Computed values

Q: What does HSE06+D3 give for Mg2SeBr2 in R-3m, No. 166?
A: The net magnetic moment is 0.00 μB/atom.

Q: What does r2SCAN meta-GGA give for FeBe2H6 in Fm-3m, No. 225?
A: The net magnetic moment is 0.00 μB/atom.